Relaxed structures from a DFT study of the gas-phase oxidative addition Ru(tmm)(CO)2 + Cl2 → Ru(tmm)Cl2(CO)2; tmm: trimethylenemethane

They can include metastable forms and fragments. Learned potentials proposed many of the starting structures.

A free molecule (6 C, 2 Cl, 6 H, 2 O and 1 Ru atoms, singlet), relaxed in ωB97X-D3(BJ):
17
pbc="F F F"
Ru -0.197 0.592 0.331
C 0.106 0.268 -1.843
H 1.066 0.649 -2.198
H -0.786 0.584 -2.387
C 0.086 -0.923 -1.066
C -1.109 -1.29 -0.367
H -1.053 -2.118 0.344
H -2.086 -1.089 -0.809
C 1.218 -1.033 -0.183
H 1.241 -1.839 0.555
H 2.192 -0.685 -0.541
C 1.425 0.84 1.27
O 2.37 0.954 1.896
C -1.067 0.438 2.065
O -1.659 0.296 3.02
Cl -2.321 1.483 -0.242
Cl 0.575 2.872 0.155

A free molecule (6 C, 2 Cl, 6 H, 2 O and 1 Ru atoms, triplet), relaxed in ωB97X-D3(BJ):
17
pbc="F F F"
Ru 0.207 1.2 1.223
C -0.724 -0.443 0.414
H -0.627 -1.227 1.179
H -1.779 -0.15 0.318
C -0.135 -0.864 -0.9
C -0.643 -0.308 -2.074
H -0.228 -0.583 -3.048
H -1.455 0.424 -2.046
C 0.921 -1.774 -0.904
H 1.382 -2.092 -1.844
H 1.321 -2.179 0.03
C -1.037 1.078 2.724
O -1.757 1.007 3.592
C 1.519 1.385 -0.287
O 2.281 1.542 -1.103
Cl -1.071 2.846 0.276
Cl 1.823 0.138 2.451

The reactants' complex (6 C, 2 Cl, 6 H, 2 O and 1 Ru atoms, singlet), relaxed in ωB97X-D3(BJ):
17
pbc="F F F"
Ru 0.042 0.475 0.37
C 1.314 -1.147 -0.199
H 2.288 -0.864 -0.608
H 1.339 -1.987 0.502
C 0.148 -1 -1.046
C -1.081 -1.279 -0.366
H -1.121 -2.134 0.314
H -2.024 -1.024 -0.861
C 0.169 0.209 -1.817
H 1.112 0.52 -2.276
H -0.737 0.495 -2.362
C -0.065 0.046 2.234
O -0.103 -0.272 3.331
C 1.43 1.773 0.552
O 2.32 2.488 0.631
Cl -1.753 2.048 0.176
Cl -3.275 1.653 1.425

A free molecule (6 C, 2 Cl, 6 H, 2 O and 1 Ru atoms, singlet), relaxed in ωB97X-D3(BJ):
17
pbc="F F F"
Ru -0.087 0.459 0.406
C -1.176 -1.142 -0.706
H -1.897 -0.69 -1.387
H -1.548 -1.941 -0.059
C 0.219 -1.076 -0.99
C 0.948 -1.503 0.157
H 2.027 -1.359 0.207
H 0.532 -2.295 0.785
C 0.678 0.13 -1.619
H 1.757 0.29 -1.707
H 0.054 0.578 -2.397
C 0.26 2.387 0.357
O 0.478 3.495 0.284
C -0.85 0.225 2.197
O -1.292 0.078 3.23
Cl -2.144 1.536 -0.224
Cl 2.041 0.829 1.466
